Computed values

- CH3CH(CH3)OH* → CH3CH(CH2)OH* + H* step on rhodium(111) carrying 2.5 preadsorbed N,N'-dimethylacetamidinate (Me-amd) ligands per nm², 1.57 nm² cell, Me-amd: N,N'-dimethylacetamidinate: optB88-vdW//rev-vdW-DF2 (remark: the same calculation in rev-vdW-DF2 missed its lab check on clean surfaces' barriers; any barrier to entering the layer is left out) transition-state level on the energy profile, with the gas-phase reactant as zero -0.10 eV
- Si2H6* → SiH3SiH2* + H* on Ru(0001) precovered with 11.8 F/nm², A = 1.02 nm²: optB88-vdW//rev-vdW-DF2 (remark: the same calculation in rev-vdW-DF2 missed its lab check on clean surfaces' barriers; the barrier may be too high, as the path starts above the reactants' lowest state; any barrier to entering the layer is left out; an earlier saddle may be higher) transition-state level on the energy profile, with the gas-phase reactant as zero -0.55 eV
- H abstraction, Mo((CH3)3CN)2(N(CH3)2)2(ads) → Mo(CH3C(CH2)(CH3)N)((CH3)3CN)(N(CH3)2)2(ads) + H(ads), on Mo(321) with 7.8 O atoms/nm² preadsorbed, A = 1.67 nm²: rev-vdW-DF2 (remark: this method missed its lab check on clean surfaces' barriers; the layer rearranges into a higher form than its reference, and a lower one may exist) transition-state level on the energy profile, with the gas-phase reactant as zero -1.88 eV, change in transition-state energy from the clean surface, with both energies relative to the gas 2.20 eV
- reaction Ir(EtCp)(cod)* → Ir(cod)* + (EtCp)* on Ir(111) precovered with 3.7 CO per nm², 1.61 nm² cell, cod: 1,5-cyclooctadiene: optB88-vdW//rev-vdW-DF2 (remark: the same calculation in rev-vdW-DF2 missed its lab check on clean surfaces' barriers; the barrier may be too high, as the path starts above the reactants' lowest state; any barrier to entering the layer is left out; DFT didn't follow the whole path) transition-state level on the energy profile, with the gas-phase reactant as zero -0.49 eV